Simulation summary

When perovskite KZnF3 in Pm-3m (+2% uniaxial strain along [001]) is calculated with DFT (PBE), the mean electron effective mass is 0.45 m_e. When SnSiO4 in F222, orthorhombic (-1% biaxial strain in the (001) plane) is calculated with DFT (PBE), the mean electron effective mass is 0.61 m_e. When Sr4ZrTi3O12 in Pmmm, orthorhombic (at 4 GPa) is calculated with DFT (PBE), the mean electron effective mass is 0.59 m_e. We ran DFT (PBEsol) on HAlO2 in Pa-3, cubic (+2.4% uniaxial strain along [001]) and found that its mean electron effective mass is 0.36 m_e. We ran PBE+D3(BJ) on W2Mo2SSe7 in P3m1, trigonal (-2.4% biaxial strain in the (0001) plane) and found that its mean electron effective mass is 0.52 m_e. When chalcostibite-type copper antimony diselenide (+3% biaxial strain in the (001) plane) is calculated with DFT (PBEsol), the mean electron effective mass is 0.29 m_e. We ran r2SCAN meta-GGA on Cd4SSe2Te in Pm, monoclinic and found that its mean electron effective mass is 0.11 m_e. When Mg2ZnO3 in P-3m1, trigonal is calculated with WC, the mean electron effective mass is 0.31 m_e. When a sheet of PtPdSe2S2 is calculated with AM05, the mean electron effective mass is 0.56 m_e. When Sn2ZrTiO6 in R3m, rhombohedral is calculated with PW91, the mean electron effective mass is 1.43 m_e. We ran DFT (PBEsol) on a two-dimensional (2D) nanosheet of InGaS2 and found that its mean electron effective mass is 0.21 m_e. When Zn7S4Se3 in R3m (-0.8% biaxial strain in the (0001) plane) is calculated with DFT (PBEsol), the mean electron effective mass is 0.14 m_e. We ran GFN1-xTB (tight binding) on SnSi4C5 in R3m, rhombohedral (+0.75% shear strain between [1-100] and [0001]) and found that its mean electron effective mass is 0.67 m_e. When Ge3Si13 in Cm (+2% uniaxial strain along [100]) is calculated with r2SCAN meta-GGA, the mean electron effective mass is 0.31 m_e. When GeSi3O8 in Pmmm (+2.4% biaxial strain in the (001) plane, other dimensions held) is calculated with GLLB-SC, the mean electron effective mass is 0.42 m_e. We ran r2SCAN meta-GGA on Al2B2N3As in P-6m2, hexagonal and found that its mean electron effective mass is 0.18 m_e. When Li2BiNbO6 in R-3, rhombohedral is calculated with TPSS, the mean electron effective mass is 0.68 m_e. We ran MS2 on WMoSe2Te2 in P3m1 (-1% biaxial strain in the (0001) plane) and found that its mean electron effective mass is 0.51 m_e. When wurtzite aluminum monophosphide in P6_3mc, hexagonal is calculated with AM05, the mean electron effective mass is 0.32 m_e. When a sheet of GeBi2Te4 is calculated with GLLB-SC, the mean electron effective mass is 0.12 m_e. We ran DFT (PBEsol) on BaCaHf2O6 in P4/mmm, tetragonal and found that its mean electron effective mass is 0.48 m_e. We ran DFT (PBEsol) on manganese monosulfide in R-3m, rhombohedral and found that its mean electron effective mass is 0.67 m_e. We ran GLLB-SC on PbGeI4 in C2/m, monoclinic and found that its mean electron effective mass is 0.51 m_e. When 2H-tungsten(IV) selenide (+1.5% biaxial strain in the (0001) plane, other dimensions held) is calculated with rev-vdW-DF2, the mean electron effective mass is 0.53 m_e. We ran optB86b-vdW on Y2Sc5InN8 in C222, orthorhombic and found that its mean electron effective mass is 0.26 m_e. We ran DFT (PBEsol) on Pb3Ti3WO12 in R3 and found that its mean electron effective mass is 3.40 m_e. When zirconium disulphide in P-3m1, trigonal is calculated with TASK, the mean electron effective mass is 0.64 m_e. When ScSr2BiO6 in Imm2, orthorhombic is calculated with optB86b-vdW (remark: doubtful), the mean electron effective mass is 0.53 m_e. We ran DFT (PBEsol) on Zr3Si3N8 in R3, rhombohedral (+1.2% biaxial strain in the (0001) plane) and found that its mean electron effective mass is 0.98 m_e. We ran DFT (PBE) on KCu2NbSe4 in Ama2, orthorhombic (at 1 GPa) (remark: doubtful) and found that its mean electron effective mass is 1.41 m_e. When GaAl2Sb3 in I-4m2, tetragonal is calculated with DFT (PBEsol), the mean electron effective mass is 0.07 m_e. We ran GLLB-SC on a two-dimensional (2D) nanosheet of Sn2SeTe (+1% biaxial strain in its plane) (remark: doubtful: the k-points may have missed a band edge, or a crossing of bands) and found that its mean electron effective mass is 0.12 m_e.